Task: estimate the HSE06 result for Li on Al's site next to S on N's site in wurtzite AlN (space group P63mc) (charge 0, spin 1/2, about Cs symmetry, nucleus: N with 4 Al at 1.89 to 1.90 Å, 2.87 Å from the atom with the most spin, mean of 2 alike).
Answer: principal ¹⁴N hyperfine value (smallest in size) 1.21 MHz, principal ¹⁴N hyperfine value (middle in size) 1.26 MHz, principal ¹⁴N hyperfine value (largest in size) 9.66 MHz and core-polarization part of the isotropic ¹⁴N hyperfine coupling -2.62 MHz